## SnP2S6 (R3)
r²SCAN+rVV10 and r²SCAN results
strongest infrared line: 562 cm-1
strongest infrared line's intensity: 1075 km/mol
total infrared intensity: 3204 km/mol
highest polar longitudinal frequency: 597 cm-1

## ZnGa2TeSe3 (P1)
r²SCAN+rVV10 and r²SCAN results
strongest infrared line: 231 cm-1
strongest infrared line's intensity: 211 km/mol
total infrared intensity: 1307 km/mol
highest polar longitudinal frequency: 268 cm-1

## triclinic ferrous hydrazinium sulfate (P-1, triclinic)
r²SCAN+U+rVV10 and HSE06 results
strongest infrared line: 3087 cm-1
strongest infrared line's intensity: 2532 km/mol
total infrared intensity: 16981 km/mol
highest polar longitudinal frequency: 3468 cm-1

## rhombohedral GaInO3 (R-3, rhombohedral)
DFT-r2SCAN results
strongest infrared line: 435 cm-1
strongest infrared line's intensity: 1447 km/mol
total infrared intensity: 3552 km/mol
highest polar longitudinal frequency: 646 cm-1

## monoclinic Sr5N2Se2 (C2/m, monoclinic)
r²SCAN+rVV10 and r²SCAN results
strongest infrared line: 286 cm-1
strongest infrared line's intensity: 1511 km/mol
total infrared intensity: 5471 km/mol
highest polar longitudinal frequency: 425 cm-1

## orthorhombic Al2Ca5Sb6 (Pbam, orthorhombic)
r²SCAN+rVV10 and r²SCAN results
strongest infrared line: 174 cm-1
strongest infrared line's intensity: 859 km/mol
total infrared intensity: 3874 km/mol
highest polar longitudinal frequency: 310 cm-1

## BaCaTe2 (R-3m)
r²SCAN+rVV10 and r²SCAN results
strongest infrared line: 146 cm-1
strongest infrared line's intensity: 481 km/mol
total infrared intensity: 823 km/mol
highest polar longitudinal frequency: 207 cm-1

## monoclinic Ca6Se5S (C2/m, monoclinic)
r²SCAN+rVV10 and r²SCAN results
strongest infrared line: 198 cm-1
strongest infrared line's intensity: 695 km/mol
total infrared intensity: 3902 km/mol
highest polar longitudinal frequency: 288 cm-1